DFT results

CaF2 (calcium fluoride) (Fm-3m, no. 225), Y(Ca)–H(i) pair, C_4v-symmetric defect with net charge 0 by HSE06 at r2SCAN's lattice -> d(H–Y) at the defect 2.216 Å
cubic Y2O3 (Ia-3), F on O's site next to interstitial H, charge 0, C1 symmetry by HSE06 at r2SCAN's lattice -> shortest defect bond length d_H-Y from a single-k-point calculation in the 80-site supercell 2.180 Å, average F–Y bond length (2 bonds of the defect F, 80-site supercell, single k-point) 2.374 Å